First-principles data

We ran r2SCAN + spin-orbit coupling on SbO2F in Cc and found that its spin-orbit-induced spin splitting in the valence band is 4 meV and its conduction-band spin splitting is 0.00 meV.
When AlTaO4 in P21/c is calculated with r2SCAN + spin-orbit coupling, the spin-orbit-induced spin splitting in the valence band is 0.00 meV, the VB spin-splitting coefficient α is 0.00 eV Å, the conduction-band spin splitting is 0.00 meV and the CB spin-splitting coefficient α is 0.00 eV Å.
We ran r2SCAN + spin-orbit coupling on Ca₂Mg(NO₃)₆·12H₂O in R3̄, #148 and found that its spin-orbit-induced spin splitting in the valence band is 0.00 meV, its VB spin-splitting coefficient α is 0.00 eV Å, its conduction-band spin splitting is 0.00 meV and its CB spin-splitting coefficient α is 0.00 eV Å.
We ran r2SCAN + spin-orbit coupling on C₁₄H₁₃BrN₂PdS in P1̄, #2 and found that its spin-orbit-induced spin splitting in the valence band is 0.00 meV, its VB spin-splitting coefficient α is 0.00 eV Å, its conduction-band spin splitting is 0.00 meV and its CB spin-splitting coefficient α is 0.00 eV Å.
When GaSnO₂F in P4mm, #99 is calculated with r2SCAN + spin-orbit coupling, the spin-orbit-induced spin splitting in the valence band is 0.00 meV, the VB spin-splitting coefficient α is 0.05 eV Å and the conduction-band spin splitting is 0.00 meV.
We ran r2SCAN + spin-orbit coupling on Ac(SeO₄)Cl in C2/m, #12 and found that its spin-orbit-induced spin splitting in the valence band is 0.00 meV, its VB spin-splitting coefficient α is 0.00 eV Å, its conduction-band spin splitting is 0.00 meV and its CB spin-splitting coefficient α is 0.00 eV Å.
We ran r2SCAN + spin-orbit coupling on monoclinic lithium zirconium oxide in C2/c, #15 and found that its spin-orbit-induced spin splitting in the valence band is 0.00 meV, its VB spin-splitting coefficient α is 0.00 eV Å, its conduction-band spin splitting is 0.00 meV and its CB spin-splitting coefficient α is 0.00 eV Å.
When Ba₄Ga₆O₁₂S in I4̄3m, #217 is calculated with r2SCAN + spin-orbit coupling, the spin-orbit-induced spin splitting in the valence band is 0.00 meV and the conduction-band spin splitting is 0.00 meV.
We ran r2SCAN + spin-orbit coupling on RbInS2 in I4/mcm and found that its spin-orbit-induced spin splitting in the valence band is 0.00 meV, its VB spin-splitting coefficient α is 0.00 eV Å, its conduction-band spin splitting is 0.00 meV and its CB spin-splitting coefficient α is 0.00 eV Å.
We ran r2SCAN + spin-orbit coupling on C9H7Mo2N7O6 in P-1 and found that its spin-orbit-induced spin splitting in the valence band is 0.00 meV, its VB spin-splitting coefficient α is 0.00 eV Å, its conduction-band spin splitting is 0.00 meV and its CB spin-splitting coefficient α is 0.00 eV Å.
We ran r2SCAN + spin-orbit coupling on C₁₂H₁₅N₇O₂ in P2₁/m, #11 and found that its spin-orbit-induced spin splitting in the valence band is 0.00 meV, its VB spin-splitting coefficient α is 0.00 eV Å, its conduction-band spin splitting is 0.00 meV and its CB spin-splitting coefficient α is 0.00 eV Å.
When Bi₂Ge₃O₉ in P6₃/m, #176 is calculated with r2SCAN + spin-orbit coupling, the spin-orbit-induced spin splitting in the valence band is 0.00 meV, the VB spin-splitting coefficient α is 0.00 eV Å, the conduction-band spin splitting is 0.00 meV and the CB spin-splitting coefficient α is 0.00 eV Å.
When Mo₃Te₂Se₄ in P6̄m2, #187 is calculated with r2SCAN + spin-orbit coupling, the spin-orbit-induced spin splitting in the valence band is 200 meV and the conduction-band spin splitting is 18 meV.
When C5H4O4 in Cmcm is calculated with r2SCAN + spin-orbit coupling, the spin-orbit-induced spin splitting in the valence band is 0.00 meV, the VB spin-splitting coefficient α is 0.00 eV Å, the conduction-band spin splitting is 0.00 meV and the CB spin-splitting coefficient α is 0.00 eV Å.
When K₆CdBr₈ in Fm3̄m, #225 is calculated with r2SCAN + spin-orbit coupling, the spin-orbit-induced spin splitting in the valence band is 0.00 meV, the VB spin-splitting coefficient α is 0.00 eV Å, the conduction-band spin splitting is 0.00 meV and the CB spin-splitting coefficient α is 0.00 eV Å.
We ran r2SCAN + spin-orbit coupling on CaMgTe₂ in Pmmn, #59 and found that its spin-orbit-induced spin splitting in the valence band is 0.00 meV, its VB spin-splitting coefficient α is 0.00 eV Å, its conduction-band spin splitting is 0.00 meV and its CB spin-splitting coefficient α is 0.00 eV Å.
We ran r2SCAN + spin-orbit coupling on NaCa2AtO6 in P21/c and found that its spin-orbit-induced spin splitting in the valence band is 0.00 meV, its VB spin-splitting coefficient α is 0.00 eV Å, its conduction-band spin splitting is 0.00 meV and its CB spin-splitting coefficient α is 0.00 eV Å.
We ran r2SCAN + spin-orbit coupling on Rb₂LiPbF₆ in R3̄m, #166 and found that its spin-orbit-induced spin splitting in the valence band is 0.00 meV, its VB spin-splitting coefficient α is 0.00 eV Å, its conduction-band spin splitting is 0.00 meV and its CB spin-splitting coefficient α is 0.00 eV Å.
When NaAuO in I4/mmm, #139 is calculated with r2SCAN + spin-orbit coupling, the spin-orbit-induced spin splitting in the valence band is 0.00 meV, the VB spin-splitting coefficient α is 0.00 eV Å, the conduction-band spin splitting is 0.00 meV and the CB spin-splitting coefficient α is 0.00 eV Å.
When Sr2ZnSnO5 in Cmc21 is calculated with r2SCAN + spin-orbit coupling, the spin-orbit-induced spin splitting in the valence band is 0.00 meV, the VB spin-splitting coefficient α is 0.05 eV Å and the conduction-band spin splitting is 0.00 meV.
We ran r2SCAN + spin-orbit coupling on Cs₇SbH₂Br₂ in Imm2, #44 and found that its spin-orbit-induced spin splitting in the valence band is 1 meV and its conduction-band spin splitting is 0.00 meV.
When RaAg2GeS4 in I-42m is calculated with r2SCAN + spin-orbit coupling, the spin-orbit-induced spin splitting in the valence band is 0.00 meV and the conduction-band spin splitting is 0.00 meV.
When mercury tetraborate in Pmn2₁, #31 is calculated with r2SCAN + spin-orbit coupling, the spin-orbit-induced spin splitting in the valence band is 0.00 meV, the VB spin-splitting coefficient α is 0.08 eV Å, the conduction-band spin splitting is 0.00 meV and the CB spin-splitting coefficient α is 0.07 eV Å.
We ran r2SCAN + spin-orbit coupling on K₄PH in C2/c, #15 and found that its spin-orbit-induced spin splitting in the valence band is 0.00 meV, its VB spin-splitting coefficient α is 0.00 eV Å, its conduction-band spin splitting is 0.00 meV and its CB spin-splitting coefficient α is 0.00 eV Å.
When RbCuThSe₃ in Cmcm, #63 is calculated with r2SCAN + spin-orbit coupling, the spin-orbit-induced spin splitting in the valence band is 0.00 meV, the VB spin-splitting coefficient α is 0.00 eV Å, the conduction-band spin splitting is 0.00 meV and the CB spin-splitting coefficient α is 0.00 eV Å.
When SrLa2TeO7 in P21/c is calculated with r2SCAN + spin-orbit coupling, the spin-orbit-induced spin splitting in the valence band is 0.00 meV, the VB spin-splitting coefficient α is 0.00 eV Å, the conduction-band spin splitting is 0.00 meV and the CB spin-splitting coefficient α is 0.00 eV Å.
When RbPaAs₂ in R3̄m, #166 is calculated with r2SCAN + spin-orbit coupling, the spin-orbit-induced spin splitting in the valence band is 0.00 meV, the VB spin-splitting coefficient α is 0.00 eV Å, the conduction-band spin splitting is 0.00 meV and the CB spin-splitting coefficient α is 0.00 eV Å.
We ran r2SCAN + spin-orbit coupling on KPdPaTe₃ in Cmcm, #63 and found that its spin-orbit-induced spin splitting in the valence band is 0.00 meV, its VB spin-splitting coefficient α is 0.00 eV Å, its conduction-band spin splitting is 0.00 meV and its CB spin-splitting coefficient α is 0.00 eV Å.
When K3Ir(CN)6 in Pbcn is calculated with r2SCAN + spin-orbit coupling, the spin-orbit-induced spin splitting in the valence band is 0.00 meV, the VB spin-splitting coefficient α is 0.00 eV Å, the conduction-band spin splitting is 0.00 meV and the CB spin-splitting coefficient α is 0.00 eV Å.
We ran r2SCAN + spin-orbit coupling on Cs2KInSb2 in Ibam and found that its spin-orbit-induced spin splitting in the valence band is 0.00 meV, its VB spin-splitting coefficient α is 0.00 eV Å, its conduction-band spin splitting is 0.00 meV and its CB spin-splitting coefficient α is 0.00 eV Å.
When Rb₂B₂S₅ in Pnma, #62 is calculated with r2SCAN + spin-orbit coupling, the spin-orbit-induced spin splitting in the valence band is 0.00 meV, the VB spin-splitting coefficient α is 0.00 eV Å, the conduction-band spin splitting is 0.00 meV and the CB spin-splitting coefficient α is 0.00 eV Å.
We ran r2SCAN + spin-orbit coupling on C₂₄H₂₀O₄PRe in I4̄, #82 and found that its spin-orbit-induced spin splitting in the valence band is 3 meV and its conduction-band spin splitting is 0.00 meV.